DFT results

a-GaZnO (Ga:Zn = 5:1), O atom (bonded to 2 Ga and 1 Zn; 2.80 Å from the defect) (the lower in coupling of 2 such) at interstitial H (charge -1; as H on metal; nearest metals Zn at 1.6 Å, Ga at 1.8 Å, Ga at 2.7 Å, Ga at 2.8 Å and Ga at 2.8 Å) by r²SCAN (remark: such values missed their lab check; a learned potential made the glass; usually not the lowest form at this charge) → ¹⁷O quadrupolar coupling constant C_Q 4.66 MHz, electric field gradient asymmetry parameter 0.52
amorphous indium gallium zinc oxide with an atomic ratio of In:Ga:Zn = 2:1:2, O atom (bonded to 2 Ga and 1 Zn at 1.84 to 1.98 Å), pristine, quenched model 7 by r2SCAN with semicore states (remark: such values missed their lab check; a learned potential made the glass) → ¹⁷O quadrupolar coupling constant C_Q 3.99 MHz
amorphous indium gallium zinc oxide with an atomic ratio of In:Ga:Zn = 1:4:1, O atom (bonded to 1 In, 1 Ga and 1 Zn at 1.81 to 2.12 Å), pristine, quenched model 7 by r2SCAN with semicore states (remark: such values missed their lab check; a learned potential made the glass) → ¹⁷O quadrupolar coupling constant C_Q 4.73 MHz
amorphous indium gallium zinc oxide with an atomic ratio of In:Ga:Zn = 10:1:1, O atom (bonded to 4 In; 2.81 Å from the defect) at an O vacancy (charge +2; the missing O was bonded to 2 In and 1 Ga; nearest metals Ga at 2.1 Å, In at 2.4 Å, In at 2.4 Å, Zn at 2.9 Å and In at 3.5 Å) by r²SCAN (remark: such values missed their lab check; a learned potential made the glass) → ¹⁷O quadrupolar coupling constant C_Q -1.21 MHz, electric field gradient asymmetry parameter 0.29
amorphous indium gallium zinc oxide with an atomic ratio of In:Ga:Zn = 3:2:1, O atom (bonded to 1 In and 3 Zn; 3.98 Å from the defect) at interstitial H (charge +1; as a hydroxyl; nearest metals In at 2.6 Å, In at 2.6 Å, Ga at 2.6 Å, Ga at 2.7 Å and In at 3.0 Å) by HSE06 on r2SCAN geometries (remark: such values missed their lab check; a learned potential made the glass) → ¹⁷O quadrupolar coupling constant C_Q -1.98 MHz
amorphous indium gallium zinc oxide with an atomic ratio of In:Ga:Zn = 3:1:1, O atom (bonded to 4 In at 2.15 to 2.26 Å), pristine, quenched model 7 by r2SCAN with semicore states (remark: such values missed their lab check; a learned potential made the glass) → ¹⁷O quadrupolar coupling constant C_Q -1.78 MHz
a-InZnO (In:Zn = 1:5), O atom (bonded to 5 Zn; to 4 Zn without the defect; 2.70 Å from the defect) at an O vacancy (charge 0; the missing O was bonded to 4 Zn; nearest metals Zn at 1.6 Å, Zn at 1.8 Å, Zn at 1.8 Å, Zn at 2.2 Å and Zn at 2.7 Å) by r²SCAN (remark: such values missed their lab check; a learned potential made the glass; it may ionize in a larger cell) → ¹⁷O quadrupolar coupling constant C_Q 3.05 MHz, electric field gradient asymmetry parameter 0.52
a-InGaO (In:Ga = 2:1), O atom (bonded to 2 In and 1 Ga at 1.86 to 2.17 Å), pristine, quenched model 6 by LAK on r2SCAN geometries (remark: such values missed their lab check; a learned potential made the glass) → ¹⁷O quadrupolar coupling constant C_Q 4.33 MHz
a-InZnO (In:Zn = 2:1), O atom (bonded to 2 In and 2 Zn; 2.87 Å from the defect) at interstitial H (charge -1; as H on metal; nearest metals In at 1.9 Å, In at 2.0 Å, Zn at 2.5 Å, Zn at 2.8 Å and In at 3.0 Å) by HSE06 on r2SCAN geometries (remark: such values missed their lab check; a learned potential made the glass; usually not the lowest form at this charge) → ¹⁷O quadrupolar coupling constant C_Q -1.77 MHz
a-InGaO (In:Ga = 1:2), O atom (bonded to 1 In and 2 Ga; 3.42 Å from the defect) at interstitial H (charge -1; as a hydroxyl; nearest metals Ga at 2.4 Å, In at 2.8 Å, Ga at 2.9 Å, Ga at 3.1 Å and Ga at 3.4 Å) by r²SCAN (remark: such values missed their lab check; a learned potential made the glass; metals trap two of the electrons, and in HSE06 such forms are almost never as stable as charge +1) → ¹⁷O quadrupolar coupling constant C_Q 5.75 MHz, electric field gradient asymmetry parameter 0.43
amorphous indium gallium zinc oxide with an atomic ratio of In:Ga:Zn = 2:1:3, O atom (bonded to 4 In at 2.12 to 2.26 Å), pristine, quenched model 7 by LAK on r2SCAN geometries (remark: such values missed their lab check; a learned potential made the glass) → ¹⁷O quadrupolar coupling constant C_Q 1.85 MHz
amorphous InGaZnO$_4$ quenched at 3 K/ps, O atom (bonded to 1 In, 1 Ga and 1 Zn; 3.08 Å from the defect) at an O vacancy (charge +2; the missing O was bonded to 2 In and 1 Ga; nearest metals Ga at 2.3 Å, In at 2.5 Å, Zn at 2.6 Å, In at 2.9 Å and Zn at 3.2 Å) by HSE06 on r2SCAN geometries (remark: such values missed their lab check; a learned potential made the glass; includes a lasting rearrangement of the glass) → ¹⁷O quadrupolar coupling constant C_Q 4.28 MHz